DFT results

DFT-r2SCAN predicts that PdAcSi₃ in I4mm has a shear elastic modulus of 60 GPa and an E-modulus of 152 GPa.
r²SCAN+rVV10 predicts that Cu₂Sr₄O₇ in P2₁/c has a shear elastic modulus of 63 GPa and an E-modulus of 159 GPa.
DFT-r2SCAN predicts that B31 nickel monosilicide has a shear elastic modulus of 93 GPa and an E-modulus of 239 GPa. In experiments on NiSi (Pnma), the Young's modulus is 132 GPa (average in polycrystalline thin film).
DFT-r2SCAN predicts that Co₃YB₂ in P6/mmm has a shear elastic modulus of 139 GPa and an E-modulus of 340 GPa.
DFT-r2SCAN predicts that L12 LaPd3 in Pm-3m has a shear elastic modulus of 47 GPa and an E-modulus of 124 GPa.
DFT-r2SCAN predicts that IrPrP in I4₁md has a shear elastic modulus of 49 GPa and an E-modulus of 132 GPa.
r²SCAN+rVV10 gives 3R-NbS2 in R3m a shear elastic modulus of 31 GPa and an E-modulus of 78 GPa.
DFT-r2SCAN gives Nb₃Ta₂B₆ in Cmmm a shear elastic modulus of 221 GPa and an E-modulus of 530 GPa.
DFT-r2SCAN predicts that Hf₅O₂N₅ in C2/m has a shear elastic modulus of 144 GPa and an E-modulus of 364 GPa.
DFT-r2SCAN gives Nb₄PdSr₂₃O₃₂ in Cm a shear elastic modulus of 51 GPa and an E-modulus of 127 GPa.
DFT-r2SCAN predicts that Ga₂Cu₂TeS₃ in C2 has a shear elastic modulus of 35 GPa and an E-modulus of 92 GPa.
DFT-r2SCAN predicts that PtCa₂Si in P2₁/m has a shear elastic modulus of 19 GPa and an E-modulus of 52 GPa.
DFT-r2SCAN gives Rh5Pt2 in C2/m a shear elastic modulus of 140 GPa and an E-modulus of 359 GPa.
DFT-r2SCAN gives IrY₃O in Cmcm a shear elastic modulus of 41 GPa and an E-modulus of 108 GPa.
r²SCAN+rVV10 gives Bi₂Ba₅O₂ in P4/mmm a shear elastic modulus of 17 GPa and an E-modulus of 46 GPa.
DFT-r2SCAN gives Li4Mn3Fe3Nb2O16 in P1 a shear elastic modulus of 64 GPa and an E-modulus of 167 GPa.
DFT-r2SCAN predicts that Ni₅Si₃ in P6₃/mcm has a shear elastic modulus of 65 GPa and an E-modulus of 175 GPa. As measured, Ni5Si3 (phase not stated) has a Young's modulus of 176.58 GPa.
DFT-r2SCAN predicts that Zn₂Au₃Y in P6₃/mmc has a shear elastic modulus of 31 GPa and an E-modulus of 84 GPa.
r²SCAN+rVV10 predicts that Sn₃In₈NiMg₄As₁₆ in I-4m2 has a shear elastic modulus of 20 GPa and an E-modulus of 55 GPa.
r²SCAN+D4 predicts that Zr₂PSe₂ in P6₃mc has a shear elastic modulus of 24 GPa and an E-modulus of 61 GPa.
DFT-r2SCAN gives Zn₆Ba₂Ge₃ in P-62m a shear elastic modulus of 33 GPa and an E-modulus of 82 GPa.
r²SCAN+U gives double perovskite CrCa₂SbO₆ a shear elastic modulus of 99 GPa and an E-modulus of 251 GPa.
DFT-r2SCAN gives Y2PtS in Cmcm a shear elastic modulus of 46 GPa and an E-modulus of 119 GPa.
DFT-r2SCAN predicts that Sr4LaO(BO3)3 in Cm has a shear elastic modulus of 33 GPa and an E-modulus of 87 GPa.
DFT-r2SCAN gives Au₅Mg in P-62m a shear elastic modulus of 27 GPa and an E-modulus of 76 GPa.
DFT-r2SCAN gives Ni₈Ge in I4/mmm a shear elastic modulus of 90 GPa and an E-modulus of 237 GPa.
r²SCAN+rVV10 predicts that TiSi2O6 in C2/c has a shear elastic modulus of 73 GPa and an E-modulus of 181 GPa.
DFT-r2SCAN gives Ga₂Rh₅Y₃ in R-3m a shear elastic modulus of 55 GPa and an E-modulus of 146 GPa.
r²SCAN+rVV10 predicts that Ta5Ge3B in P63/mcm has a shear elastic modulus of 128 GPa and an E-modulus of 322 GPa.
DFT-PBEsol predicts that Hf₄C₃N in R-3m has a shear elastic modulus of 200 GPa and an E-modulus of 475 GPa.
DFT-PBEsol predicts that Sc₃SbSe₂ in C2/c has a shear elastic modulus of 45 GPa and an E-modulus of 114 GPa.
DFT-r2SCAN predicts that AuRh₂La₂ in P4/mbm has a shear elastic modulus of 21 GPa and an E-modulus of 59 GPa.